Simulation summary

crystal  system  functional  remark  result
a free-standing (111) film of 5 cation layers cut from monoclinic (P21/c) ZrO2  with 1 NH3 taken up on each face per 49 Å² cell  PBEsol on r2SCAN+rVV10 geometries  not checked against measurements  surface energy (mean of both faces, relative to the crystal and free NH3 at 0 K) 0.8 J/m2; energy relative to the bulk monoclinic (P21/c) phase and free NH3 at 0 K 255.2 meV per cation; energy change from the bare film (per NH3 taken up, negative if favorable) -1.404 eV
freestanding (110)-oriented HfO2 thin film 8 cation layers thick, cut from the ferroelectric orthorhombic Pca2_1 phase  polar axis c, with 1 × (O replaced by NH) on each face per 36 Å² cell  r2SCAN on r2SCAN+rVV10 geometries  not checked against measurements  surface energy (mean of both faces, relative to the crystal and free NH3 and H2O at 0 K) 2.3 J/m2; energy relative to the bulk monoclinic (P21/c) phase and free NH3 and H2O at 0 K 723.9 meV per cation; energy of the crystal that it was cut from relative to the bulk monoclinic (P21/c) phase 61.7 meV per cation; energy change from the bare film (per O replaced by NH, taking up NH3 and giving off H2O, negative if favorable) 1.148 eV
free-standing (-111) slab of monoclinic (P21/c) Hf0.5Zr0.5O2 with 5 cation layers  Hf and Zr in alternate planes, at -3% biaxial strain, bare  LDA on r2SCAN+rVV10 geometries  not checked against measurements  surface energy (mean of both faces, relative to the equally strained crystal) 1.2 J/m2; energy relative to the bulk monoclinic (P21/c) phase without strain 359.1 meV per cation; energy of the equally strained crystal that it was cut from relative to the bulk monoclinic (P21/c) phase without strain 38.7 meV per cation; magnitude of the difference between its faces' vacuum levels 0.07 eV